Simulation summary

hexagonal intermetallic MgZn5 in P6/mmm
functional: r2SCAN
ΔEf: -0.03 eV/atom

monoclinic Ag3P7Si in P21/m
functional: r2SCAN
bulk elastic modulus: 80 GPa

monoclinic C16H20O2P2 in P21/c
functional: r²SCAN+rVV10
electron effective mass m*: 6.30 m_e

hexagonal ordered Sr0.5Ca0.5Te in P63/mmc
functional: r2SCAN
r2SCAN Eg w/o SOC: 1.82 eV

Y6Ru5Ga in Immm
functional: r2SCAN
first-neighbor distance r(Y–Ru): 2.92 Å
first-neighbor distance r(Y–Ga): 3.01 Å

hexagonal platinum silver gold boride Pt6AgAuB2 in P6/mmm
functional: r2SCAN
Pt 5d electron count per atom (filled states): 8.9
DOS-weighted average of E − EF over occupied Pt 5d states: -3.50 eV
Ag 4d electron count per atom (filled states): 9.9
DOS-weighted average of E − EF over occupied Ag 4d states: -3.98 eV
Au 5d electron count per atom (filled states): 9.8
DOS-weighted average of E − EF over occupied Au 5d states: -3.57 eV

ZrCoCuAl in F-43m
functional: r2SCAN
L* value: 73
CIE a*: -1
colour coordinate b*: 2
chroma (C*ab): 2

tetragonal intermetallic BaPdAuGa2 in P4/nmm
functional: r2SCAN
imaginary part of the interband dielectric function at 0.5 eV: 66
imaginary part of the interband dielectric function at 0.75 eV: 53
imaginary part of the interband dielectric function at 1 eV: 46
imaginary part of the interband dielectric function at 1.25 eV: 28
imaginary part of the interband dielectric function at 1.5 eV: 21
imaginary part of the interband dielectric function at 2 eV: 14